Si2GeO6 (space group C2) by PBEsol -> highest zone-center phonon frequency of the computed cell 1098 cm^-1, alloy formation enthalpy from the P3121 parent compounds SiO₂ and GeO₂ 10.20 meV atom⁻¹
half-Heusler VCoSn by PBE -> highest zone-center phonon frequency of the computed cell 275.4 cm^-1